Calculated properties

PBEsol ΔSCF on r2SCAN+rVV10 geometries run on NiAl(110) (clean surface), Si atom (in C6H18N3Si; bonded to 3 N, and to Ni of the surface) of reacted SiH(NMe2)3 (split into C6H18N3Si (on Al and Ni) and H (on Ni)), coverage 1.08 per nm² (remark: its lab check passed, but had no case like this; other products may be lower) finished: Si 2p3/2 XPS peak position on a Fermi-referenced binding-energy scale calibrated with one measured line = 100.99 eV
rev-vdW-DF2 run on Al(N(CH3)2)3F* → Al(N(CH3)2)2F* + N(CH3)2* on the Al/Ir-terminated IrAl(110) surface finished: length of the breaking Al-N bond in the transition state = 2.56 angstrom, abs(ν_imag) at the TS, rigid slab = 109 cm^-1, net Bader charge of the adsorbate at the transition state = -0.97 e, zero-point energy correction to the forward activation energy = -0.08 eV
RPBE//r2SCAN+rVV10 run on α-cristobalite SiO2(101) with 4.9 single silanols per nm², etch step (*O)3Hf(OH) + HCl(g) → (*O)3HfCl + H2O(g) (HCl replacing OH; Hf in place of the reacting Si atom), 1.63 nm² cell (remark: r2SCAN+rVV10 missed its lab check on barriers; a higher saddle may lie on the way; the saddle covers only a later part of the step; the saddle covers only part of the step) finished: reverse barrier from the adsorbed products = 0.17 eV
r2SCAN+rVV10 run on unsupported (101) nanosheet comprising 8 cationic layers of orthorhombic Pca21-HfO2, polar axis c, with 1 × (O replaced by NH) on each face per 36 Å² cell (remark: not checked against measurements; it may have no barrier to the lower form; only metastable) finished: polar displacement at the film center normalized to the bulk value (along the bulk polar direction) = 61 %, magnitude of the in-plane cation–anion polar displacement at the film center = 0.175 angstrom, polar cation shift u⊥ w.r.t. anions (film center, toward the + face) = 0.079 angstrom
RPBE on r2SCAN+rVV10 geometries run on one Ru atom on free-standing monolayer InSe with one Se vacancy in the upper face (remark: the same calculation in r2SCAN+rVV10 missed its lab check) finished: binding energy at the most stable site, relative to the free atom (positive = bound) = 5.41 eV, ΔETS for atom permeation, referenced to the gas-phase atom = -1.46 eV, energy at the most stable site relative to an adatom on the pristine sheet = -4.42 eV, energy of the penetration transition state referenced to the adatom on the pristine sheet = -0.46 eV
DFT-LDA run on P42/nmc tetragonal HfO2 containing 6.25% lanthanum and 3.12% molybdenum on the metal sites, stress-free, one quasi-random Hf29La2MoO64 cell (remark: the same calculation in r2SCAN+rVV10 missed its lab check; the tetragonal cell is distorted, and is tetragonal only on average) finished: relative energy with respect to the ferroelectric Pca2_1 phase = 13.8 meV per formula unit
LAK on r2SCAN geometries run on amorphous In-Ga-Zn oxide (In:Ga:Zn = 2:1:1), Zn atom (bonded to 4 O; 2.77 Å from the defect) at interstitial H (charge +1; as a hydroxyl; nearest metals Ga at 2.3 Å, Zn at 2.5 Å, In at 2.7 Å, Ga at 2.7 Å and Zn at 2.8 Å) (remark: such values missed their lab check; a learned potential made the glass) finished: ⁶⁷Zn quadrupolar coupling constant C_Q = -30.2 MHz
LAK on r2SCAN geometries run on amorphous InGaZnO4, Ga atom (bonded to 4 O and 1 H; to 4 O without the defect; 1.87 Å from the defect) at interstitial H (charge -1; as H on metal; nearest metals Ga at 1.9 Å, In at 1.9 Å, Ga at 3.2 Å, Ga at 3.2 Å and Ga at 3.4 Å) (remark: such values missed their lab check; a learned potential made the glass; usually not the lowest form at this charge; includes a lasting rearrangement of the glass) finished: ⁷¹Ga quadrupole coupling constant (C_Q) = -13.9 MHz
ωB97M-V//ωB97X-D3(BJ) run on gas-phase reaction SiCl(CH3)3 + Si(OH)2(OSiH3)2 → Si(CH3)3(OSi(OH)(OSiH3)2) + HCl, second reactant: a molecular model of a geminal silanol; surface modeled: silica finished: transmission coefficient κ (Eckart tunneling, highest TS, 100 °C) = 1, transmission coefficient κ (Eckart tunneling, highest TS, 200 °C) = 1, transmission coefficient κ (Eckart tunneling, highest TS, 300 °C) = 1, transmission coefficient κ (Eckart tunneling, highest TS, 400 °C) = 1
ωB97M-V//ωB97X-D3(BJ) run on gas-phase reaction ZrCl3(NC4H8)⁻ → ZrCl2(NC4H8) + Cl⁻, ligand: pyrrolidino (remark: not checked against measurements) finished: reaction energy for dissociation at 0 K = 2.51 eV
rev-vdW-DF2 run on NH2NH on EtCp-precovered Ru(0001) (1.3 EtCp/nm²), 1.59 nm² cell (remark: this method missed its lab check on clean surfaces) finished: formation energy (reference species: NH3(g), H2(g)) = 0.27 eV
rev-vdW-DF2//r2SCAN+rVV10 run on H-terminated Si(001)-(2×1) under −3.0% biaxial strain, reaction Ge2H6(g) + H* → GeH3* + GeH4(g) (exchange with a surface group; the two bonds swap partners) at a surface Si atom, 2.22 nm² cell (remark: not checked against measurements; a lower path may exist) finished: activation barrier relative to the adsorbed state = 2.59 eV, ETS − E(separated reactants) = 2.30 eV, reverse barrier from the adsorbed products = 2.62 eV, overall reaction barrier, maximum energy rise from any state to a subsequent state, including product desorption = 2.59 eV
rev-vdW-DF2 run on CH3NC(CH3)NCH* + O* → CH3NC(CH3)NC* + OH* on Ir(111) (remark: not checked against measurements) finished: ΔE of reaction with adsorbates at infinite separation = 0.16 eV
RPBE//rev-vdW-DF2 run on the reaction cyclo[C(CH)CHCHCHCH]* + O* → cyclo[C(C)CHCHCHCH]* + OH* on Rh(211) (remark: not checked against measurements) finished: ΔE of reaction with adsorbates at infinite separation = -0.54 eV
rev-vdW-DF2 run on CHCHCHCCH(ads) → CHCHCH(ads) + CHC(ads) on RhSi(011) with Si termination, MnP structure type, axes b < a < c (remark: this method missed its lab check) finished: reaction barrier measured from the adsorbed reactant = 1.35 eV
r2SCAN+rVV10 run on hydroxylated monoclinic ZrO2(-111), with 2.3 terminal OH, 2.3 bridging OH and 2.3 H2O per nm², reaction O-H* + Hf(NEtMe)4 → O-Hf(NEtMe)3* + HNEtMe (first ligand exchange), 1.33 nm² cell finished: r(Hf-O), bond formed, in the product geometry = 2.08 angstrom